With r2SCAN+rVV10, we obtain for the (11-20) facet of rhombohedral NOF3 [R3m] an E_surf of 0.04 J/m2.

With r2SCAN+rVV10, we obtain for the (010) facet of orthorhombic Bi2SnCuCo3Zr3 [Imm2] (NSP calculation) an E_surf of 1.83 J/m2.

Calculations on the (10-1) facet of monoclinic LaOSe [P21/c] with DFT-r2SCAN yield an E_surf of 0.52 J/m2.

Calculations on the (10-10) facet of hexagonal Ti3Hf [P63/mmc] with DFT-r2SCAN yield an E_surf of 2.13 J/m2.

With DFT-r2SCAN, we obtain for the (211) facet of orthorhombic Al4MoW3B4 [Amm2] an E_surf of 2.22 J/m2.

With DFT-r2SCAN, we obtain for the (01-15) facet of rhombohedral AgLaCaSeS2 [R3m] an E_surf of 0.46 J/m2.

With DFT-r2SCAN, we obtain for the (11-20) facet of hexagonal Be3Mn [P63/mmc] an E_surf of 2.35 J/m2.

With DFT-r2SCAN, we obtain for the (100) facet of orthorhombic AlYS3 [Pnma] an E_surf of 0.70 J/m2.

Calculations on the (010) surface of Sc2Si2O7 [P21/c] with r2SCAN+rVV10 yield an E_surf of 1.28 J/m2.

Calculations on the (11-20) facet of rhombohedral BeZnS2 [R3m] with r2SCAN+rVV10 yield an E_surf of 0.65 J/m2.

Calculations on the (331) facet of cubic Ga3InSb4 [P-43m] with r2SCAN+rVV10 (remark: may be polar) yield an E_surf of 0.76 J/m2.

Calculations on the (111) facet of cubic HgLi3 [Pm-3m] with DFT-r2SCAN yield an E_surf of 0.60 J/m2.